Simulation summary

When orthorhombic GePtSiY in Cmcm is calculated with r²SCAN, the absorption of a small sphere in water (400 to 700 nm) is 16 μm²/μm³ and the absorption of a small sphere in water (700 to 1350 nm) is 6.9 μm²/μm³.
When monoclinic KP2PuS7 in P2_1/c is calculated with HSE, the theoretical least direct gap is 3.17 eV.
We ran r2SCAN+U on triclinic Cu2F8RbSn in P-1 and found that its formation energy is -2.30 eV per atom.
When monoclinic C4H7LiO6 in P2_1/c is calculated with HSE, the theoretical band gap with spin-orbit coupling is 4.51 eV.